formula & symmetry & method & result & expt. \\
\hline
HgSe & P-3m1 & r2SCAN+rVV10 & density 8.11 g/cm³; energy above competing phases 124 meV/atom; cohesive energy 1.83 eV/atom & HgSe (F-43m): cohesive energy = 80 kcal/mol, or 1.73 eV per atom; HgSe (sphalerite, F-43m): density = 8.25 g/cm³ \\
FeGa & P4/mmm & OFR2 & density 8.23 g/cm³; states at Fermi level 0.21 per eV per atom & - \\